{"compound": "reaction Ru(Me-amd)(CO)* → Ru(Me-amd)* + CO* on Ru(0001)", "system": "Me-amd: N,N'-dimethylacetamidinate", "method": "harmonic transition-state theory on rev-vdW-DF2", "remark": "this method missed its lab check on barriers; close to its periodic image, so may depend on the cell's size", "log10 of the forward rate constant in s⁻¹ at 200 °C": 9.6, "log10 of the forward rate constant in s⁻¹ at 300 °C": 10.1, "log10 of the forward rate constant in s⁻¹ at 400 °C": 10.5, "log10 of the backward rate constant in site⁻¹ s⁻¹ at 300 °C and unit coverages": 12.5}